Calculated properties

PBEsol ΔSCF on r²SCAN+rVV10 geometries gives an In atom (in C2H6In; bonded to 2 C, and to F of the surface) of reacted InMe3 (split into C2H6FIn (with F from the slab, with no bond to the surface) and CH3 (on Si)) on silicon (100) surface in the 2×1 reconstruction with one fluorine atom bonded to each dimer atom (coverage 0.85 × 10¹⁴ cm⁻²) (remark: its lab check passed, but had no case like this; its calibration, in a metal, may not carry over; other products may be lower) a core-level In 3d5/2 binding energy (from the vacuum level of the adsorbate-free surface, calibrated to one measured line) of 451.06 eV.

DFT-r2SCAN gives an O atom (bonded to 2 In and 2 Zn; 3.50 Å from the defect) at interstitial H (charge -1; as a hydroxyl; nearest metals In at 2.3 Å, Zn at 2.4 Å, In at 2.6 Å, In at 2.7 Å and In at 3.4 Å) in amorphous phase of In-Ga-Zn-O with 4:1:1 cation stoichiometry (remark: such values missed their lab check; a learned potential made the glass; it may ionize in a larger cell; metals trap two of the electrons, and in HSE06 such forms are almost never as stable as charge +1; includes a lasting rearrangement of the glass) a quadrupole coupling C_Q of ¹⁷O of 1.31 MHz and a field-gradient asymmetry η of 0.68.

transition-state theory on optB88-vdW//r²SCAN+rVV10 predicts that the reaction [C5H9O2]* + MoCl5 → Cl* + [C5H9O2]MoCl4* at a full inhibitor layer of pivalic acid (bound by tBuCOOH + OH* → C5H9O2* + H2O; 3.6 per nm²) on amorphous Al<sub>2</sub>O<sub>3</sub> with 7.2 OH/nm² (1.11 nm² supercell, gas pressure 10 Pa) (remark: not checked against measurements; from a constrained structure, not a true saddle; one patch of a glass that a learned potential made; the final products' energy is unknown; the slab has a lower form; with estimated vibrations) has a log10 of the net rate per site in s⁻¹, ignoring competing reactions (250 °C) of -32.6, a log10 of the net rate per site in s⁻¹, ignoring competing reactions (400 °C) of -25.9 and a log10 of the net rate per site in s⁻¹, ignoring competing reactions (550 °C) of -21.6.

LDA on r²SCAN+rVV10 geometries predicts that a free-standing (011) film of 8 cation layers cut from polar orthorhombic (Pca21) HfO2 (polar axis c, at -1.5% biaxial strain, bare, faces named by its polarization as cut) (remark: not checked against measurements) has an energy of the equally strained crystal that it was cut from relative to the bulk monoclinic (P21/c) phase without strain of 48.5 meV per cation.

Measurements on Ni2Si (Pnma) find a work function of 4.9 eV. r²SCAN+rVV10//rev-vdW-DF2 gives a (111)-oriented surface of nickel silicide (Ni<sub>2</sub>Si) (Pnma) (outer planes as cut: Ni2/Si/Si/Ni at depths of 0.0/0.2/0.4/1.0 Å, axes: 5.0 × 3.7 × 7.0 Å) (remark: not checked against measurements) a work function of 4.72 eV.

r²SCAN+rVV10//rev-vdW-DF2 gives cleavage of hydrogen from surface-bound CNH, with CN and H both staying adsorbed, on Al<sub>3</sub>Ti(110) terminated by aluminum (remark: the same calculation in rev-vdW-DF2 missed its lab check) an activation barrier from the adsorbed reactant of 1.24 eV.

scalar-relativistic r²SCAN gives an isolated pair of neutral Ne and Re atoms (lowest electronic state found, spin-unrestricted) a net number of unpaired spins (0.6 Å apart) of 3, a net number of unpaired spins (0.7 Å apart) of 1, a net number of unpaired spins (0.8 Å apart) of 1, a net number of unpaired spins (0.9 Å apart) of 1, a net number of unpaired spins (1 Å apart) of 1 and a net number of unpaired spins (1.1 Å apart) of 1.

HSE06 on r²SCAN geometries gives an O atom (bonded to 1 In, 1 Ga and 1 Zn at 1.83 to 2.15 Å) in amorphous InGaZnO4 of low density (4.75 g/cm³) (defect-free, quenched sample 3) (remark: such values missed their lab check; a learned potential made the glass) a quadrupole coupling C_Q of ¹⁷O of 4.27 MHz.

r²SCAN+rVV10 gives Mn_3 adsorbed on a 2D h-BN monolayer (unreacted with the surface) (remark: this method missed its lab check) an energy of the heaped or upright form less the flat-lying form of 0.35 eV.

ωB97M-V/C-PCM//B3LYP-D4 predicts that the SiF<sub>3</sub>-N(SiH<sub>3</sub>)<sub>2</sub> + HCl reaction in water (Si–N bond breaking, silicon nitride cluster model) (associative mechanism, 3 additional explicit waters, preformed etchant complex at 1 mol/L) (remark: this method missed its lab check) has a Gibbs energy of the third intermediate relative to the separated reactants (adduct, 25 °C) of 20.9 kJ/mol, a Gibbs energy of the fourth transition state relative to the separated reactants (Si-Cl forms and H transfer, 25 °C) of 58.7 kJ/mol, a Gibbs energy of the fourth intermediate relative to the separated reactants (adduct, 25 °C) of 42.2 kJ/mol, a Gibbs energy of the fifth transition state relative to the separated reactants (Si-N breaks, 25 °C) of 56.1 kJ/mol and a Gibbs energy of the product complex relative to the separated reactants (25 °C) of 2.5 kJ/mol.

DFT-r2SCAN predicts that an O atom (bonded to 2 In, 1 Ga and 1 Zn; 2.77 Å from the defect) at an O vacancy holding one H (charge -1; as H on metal; the missing O was bonded to 1 In, 1 Ga and 2 Zn; nearest metals Zn at 1.6 Å, In at 2.0 Å, In at 2.2 Å, Zn at 2.3 Å and Ga at 3.0 Å) in amorphous In-Ga-Zn oxide (In:Ga:Zn = 4:2:3) (remark: not checked against measurements; a learned potential made the glass; it may ionize in a larger cell; metals trap two of the electrons, and in HSE06 such forms are almost never as stable as charge +1; without the cell's charged background, about 0.2 eV higher per unit of positive charge; with the core hole its sign may differ) has an initial-state O 1s binding-energy shift (relative to its element's mean in the defect-free film) of 0.22 eV and an initial-state O 1s binding-energy shift (relative to the same atom without the defect) of -0.25 eV.

optB88-vdW//rev-vdW-DF2 gives H–O bond cleavage in adsorbed OH on Cu(111), leaving H* and O* (remark: not checked against measurements) a reaction energy (each species adsorbed separately) of 0.58 eV.

DD-r²SCAN gives the C<sub>Si</sub> defect in α-quartz SiO<sub>2</sub> (net spin moment: 1 μB for charge +1, 0 μB for charge 0) (remark: one vibration describes it poorly; such values missed their lab check) a Huang Rhys factor (charge +1, from the geometry of charge 0) of 81, an effective phonon energy (charge +1, along the +1/0 configuration coordinate) of 28 meV, a Huang Rhys factor (charge 0, from the geometry of charge +1) of 42, an effective phonon energy (charge 0, along the +1/0 configuration coordinate) of 70 meV and an emission width at 0 K (electron capture at charge +1) of 0.54 eV.

ωB97M-V//ωB97X-D3(BJ) predicts that the reactant complex of the gas-phase ligand exchange NbCl5 + SiH3N(CH3)2 → Nb(N(CH3)2)Cl4 + SiH3Cl (singlet) (remark: not checked against measurements) has an enthalpy at 298 K relative to the separated reactants of -79.8 kJ/mol.

r²SCAN+rVV10 gives Ti-substituted Pca2₁ Hf<sub>0.5</sub>Zr<sub>0.5</sub>O<sub>2</sub>, 25% of cation sites (fully relaxed, single Hf<sub>12</sub>Zr<sub>12</sub>Ti<sub>8</sub>O<sub>64</sub> SQS) an effective coordination number of O of 3.2 and a mean bond length of O of 2.091 Å.

r²SCAN on HSE06 geometries predicts that the Va<sub>Si</sub> defect in zircon-type HfSiO<sub>4</sub> (q = 0, S = 1, approximate C1 symmetry) (remark: a lower, rearranged state exists; the state is in doubt) has a net spin on all the Hf atoms of 0.02 electrons, a net spin on all the O atoms of 1.98 electrons and a net spin on all the Si atoms of 0.00 electrons.